Computed values

formula  space group  system  theory  mean B–O distance (defect B to 3 O neighbours) [Å]
magnesium monoxide (MgO)  Fm-3m  boron incorporated on the magnesium sublattice (BMg), defect charge 0, point group C3v  PBEsol at r2SCAN's lattice  1.532